Computed values

Calculations on a Sn–O defect pair (Sn_In–O_i) in bixbyite indium oxide [Ia-3, cubic] (charge 0, spin 1/2, on the In site with 6 O at a mean 2.19 Å, about C1 symmetry, nucleus: In with 6 O at 2.09 to 2.21 Å, 3.84 Å from the atom with the most spin) with DD-PBE0 on HSE06 geometries (remark: this charge is never the stable one) yield a C_Q(¹¹⁵In) of 148 MHz and a spin-up minus spin-down electron count in the atom's Voronoi cell of 0.002 electrons.